Calculations on VSi₁₅(CN₂)₈N₁₆ (space group P1) with r2SCAN (remark: the magnetic order is undecided) yield a total magnetic moment per atom of 0.02 Bohr magnetons per atom.

Calculations on Y3AlC3 (space group Pmma) with r2SCAN+rVV10 yield a surface energy γ of the lowest-energy face in its most stable termination of 1.20 J/m^2 and an electron work function for the energetically most favorable surface orientation and termination of 3.44 eV.

With r2SCAN, we obtain for an isolated Cu solute atom in Ti-Nb-Mo compound TiNb₂Mo (space group Immm) a copper heat of solution of 0.04 eV, a heat of solution of copper at its solubility limit of 0.39 eV, a Cu solute misfit volume ΔV of -3.7 Å^3 and a heat of solution at saturation minus that from the element of 0.35 eV.

With HSE06, we obtain for ordered Rb₂Se₀.₅S₀.₅ (space group P4/mmm) a calculated Eg (direct) of 2.83 eV and a calculated band-gap energy (incl. SOC) of 2.77 eV.

With r2SCAN, we obtain for SmErO₃ (samarium erbium oxide) (space group Pnma) (remark: 4f moments left out) a total magnetic moment per atom of 0.00 Bohr magnetons per atom.

With r2SCAN+rVV10, we obtain for Sb2S (space group P-3m1) a bulk modulus B of 36 GPa.

Calculations on BiHg₈Cd₇O₁₆ (bismuth mercury cadmium oxide) (space group C2/m) with HSE06 yield a calculated density of 8.70 g/cc and a formation energy ΔEcp relative to the most competing phases of 34 meV/atom.

Calculations on the Ca-Pt-Cu-Zn compound CaPtCuZn₄ (space group Cmmm) with r2SCAN yield a shear modulus of 33 GPa and an elastic modulus (E) of 89 GPa.

Calculations on CuGa₂AsSe₂ (space group I4̄m2) with r2SCAN yield a high-frequency dielectric constant ε∞ (r2SCAN) of 11.24.

With r2SCAN, we obtain for ZrNi₂Si₃ (zirconium nickel silicide) (space group I4/mmm) a formation energy from the elements of -0.71 eV/atom.

Calculations on Sc4TlS2 (space group Cmcm) with r2SCAN yield a bulk modulus B of 88 GPa.

With r2SCAN, we obtain for O in an interstitial position in V₁₂Al₃C₈ (vanadium aluminum carbide) (space group P6₃/mcm) an E_bind (single O interstitial) of 3.32 eV, a relaxation volume of one O interstitial of 4.6 Å^3 and a difference in total cell magnetic moment (with minus without one interstitial O atom) of 0.00 Bohr magnetons.

Calculations on CaLaMgTaO₆ (space group P2₁) with HSE06 yield a calculated band gap of 6.03 eV.

With r2SCAN, we obtain for the (0001) surface of hcp Y a surface formation energy of 1.10 J/m^2.

Calculations on C15 YIr₂ (space group Fd3̄m) with r2SCAN yield a root-mean-square Fermi speed ⟨v_F²⟩^(1/2) of 2.93 10⁵ m/s, an ωp,a of 2.54 eV, a plasma energy along the b direction of 2.54 eV and a c-axis plasma frequency of 2.54 eV.

With r2SCAN, we obtain for the Cu-Al compound Cu₃Al (space group Pmmn) a root-mean-square Fermi speed ⟨v_F²⟩^(1/2) of 9.85 10⁵ m/s, an ωp,a of 8.94 eV, a plasma energy along the b direction of 7.36 eV and a c-axis plasma frequency of 7.75 eV.